First-principles data

formula	symmetry	case	method	remark	apparent activation energy of b-axis diffusion at 300 °C, Sc vacancy mechanism, formation plus migration [eV]	E_a = E_f + E_m for diffusion along [010] mediated by Sc antisite-vacancy pairs at 300 °C, effective value [eV]	apparent activation energy for b-axis diffusion at 300 °C, Sc interstitial mechanism, formation plus migration [eV]
Sc1 Si1	Cmcm	0.2 at% Sc above stoichiometry	r2SCAN + dilute-defect thermodynamics	this method missed its lab check on diffusion in compounds	6.66	3.78	5.81